Q: What does r2SCAN+rVV10 give for a neutral vacant selenium site (site 1 of 3) in monoclinic Pb7S2Se5 (space group C2/m, No. 12) (42-atom simulation cell, with respect to the elemental phases)?
A: The formation energy is 2.59 eV.

Q: What does HISS+SOC give for a (010)-oriented monoclinic PdPtTe2Se2 surface (space group Pc, No. 7) (13.0-Å-thick slab)?
A: The calculated band gap is 0.00 eV.

Task: estimate the r²SCAN result for a neutral interstitial helium atom in tetragonal Bi2CuPd9 (space group P4/mmm, No. 123) (24-atom simulation cell).
Answer: density of states within about 0.4 eV of the Fermi level 0.528 states/eV per atom

Task: estimate the r2SCAN+D3(BJ) result for a 2D sheet of hexagonal TaTe2 (space group P-6m2, No. 187) (layer number N = 1).
Answer: density of states within about 0.2 eV of the Fermi level 0.875 states/eV per atom

Q: What does HSE06 give for a (100)-oriented tetragonal GaAg2BaGe surface (space group P4/nmm, No. 129) (4.5-Å-thick slab)?
A: The calculated band gap is 0.00 eV.

Q: What does LDA give for triclinic Ga2Cu3Au6 (space group P-1, No. 2)?
A: The density of states within about 0.4 eV of the Fermi level is 0.276 states/eV per atom.

Q: What does r2SCAN-L give for neutral zinc on the palladium site (site 2 of 2) in tetragonal ZnPd6Zr (space group P4/mmm, No. 123) (32-atom simulation cell)?
A: The density of states within about 0.4 eV of the Fermi level is 0.465 states/eV per atom.

Task: estimate the LDA result for Fe2SnF6 (space group C2/m).
Answer: largest spin moment on one atom 3.604 μB

Task: estimate the DD-RSH-CAM result for a tellurium-for-hafnium substitution in scheelite HfGeO4 (on 1 of 4 sublattice sites).
Answer: calculated widest gap near the Fermi level 5.756 eV and calculated gap between filled and empty levels 5.756 eV

Q: What does vdW-DF3-opt1 give for a (110)-oriented cubic Bi2Ni surface (space group Pa-3, No. 205) (9.2-Å-thick slab)?
A: The work function is 4.21 eV.

Task: estimate the HSE06 result for a (001)-oriented orthorhombic NbCaO3 surface (space group Pnma, No. 62) (5.5-Å-thick slab).
Answer: density of states within about 0.2 eV of the Fermi level 0.301 states/eV per atom

Task: estimate the PBEsol result for the (10-11) surface of Hf2Zr3N4 (space group P-3m1) (5.4 Å film).
Answer: work function 3.43 eV